Simulation summary

With r²SCAN, we obtain for InSb3Se6 (P21/m) a bulk modulus of 19 GPa.
Calculations on CuCo2O4 (Imma) with r²SCAN yield a bulk modulus of 210 GPa.
With r²SCAN+rVV10, we obtain for Ba2In (Pnma) a bulk modulus of 16 GPa.
Calculations on rock-salt PbTe (Fm-3m) with r²SCAN+rVV10 yield a bulk modulus of 45 GPa. Experiment gives it a bulk modulus of 40.85 GPa (rock salt, single crystal, from stiffness constants).
With r²SCAN, we obtain for Li4Ge5O12 (P-1) a bulk modulus of 84 GPa.
Calculations on Y11Al20WO48 (F222) with r²SCAN yield a bulk modulus of 190 GPa.
Calculations on Hf4Mn2In5 (P2/m) with r²SCAN yield a bulk modulus of 92 GPa.
Calculations on Pb15MnS48 (P1) with r²SCAN+rVV10 yield a bulk modulus of 20 GPa.
Calculations on BaPtAl6 (P4/mmm) with r²SCAN yield a bulk modulus of 79 GPa.
With r²SCAN, we obtain for Co16Ru47Ga (Cm) a bulk modulus of 284 GPa.
With r²SCAN+rVV10, we obtain for Hf3ZrN (P2/m) a bulk modulus of 143 GPa.
Calculations on Y2Sc3Rh2 (C2/m) with r²SCAN yield a bulk modulus of 69 GPa.
Calculations on Sc10Se19 (P42/n) with r²SCAN+rVV10 yield a bulk modulus of 86 GPa.
Calculations on zeta-Ta4C3 (R-3m) with r²SCAN yield a bulk modulus of 303 GPa.
Calculations on UPtGa (P-62m) with r²SCAN yield a bulk modulus of 126 GPa.
Calculations on AuInO2 (P63/mmc) with r²SCAN yield a bulk modulus of 140 GPa.
With r²SCAN, we obtain for Ba3Nb4O12 (Im-3m) a bulk modulus of 192 GPa.
Calculations on Ba2Pd3 (Cmcm) with r²SCAN yield a bulk modulus of 45 GPa.
With r²SCAN+rVV10, we obtain for CaZnBi2 (P4/nmm) a bulk modulus of 42 GPa.
With r²SCAN, we obtain for Pt15GaB16 (Cm) a bulk modulus of 192 GPa.
With r²SCAN+U, we obtain for Ca3WO6 (P21/c) a bulk modulus of 132 GPa.
With r²SCAN+rVV10, we obtain for K2HfSe3 (C2/m) a bulk modulus of 38 GPa.
With GGA-PBEsol, we obtain for BaSr3 (Pm-3m) a bulk modulus of 12 GPa.
With r²SCAN, we obtain for K2CeO3 (C2/m) a bulk modulus of 66 GPa.
With r²SCAN, we obtain for Os3Te8 (R-3) a bulk modulus of 76 GPa.
Calculations on Mg3CuGa3 (C2/m) with r²SCAN yield a bulk modulus of 64 GPa.
With r²SCAN, we obtain for La3AgN (Pnma) a bulk modulus of 67 GPa.
Calculations on Sc3Pt2In3 (P-62m) with r²SCAN yield a bulk modulus of 102 GPa.
With r²SCAN+rVV10, we obtain for TlPb2Se3 (Immm) a bulk modulus of 50 GPa.
With r²SCAN, we obtain for Ca5Ge3O (I4/mcm) a bulk modulus of 42 GPa.
Calculations on HgIn4Te3 (P2/c) with r²SCAN+rVV10 yield a bulk modulus of 40 GPa.
With r²SCAN, we obtain for Na3CuO2 (P42/mnm) a bulk modulus of 45 GPa.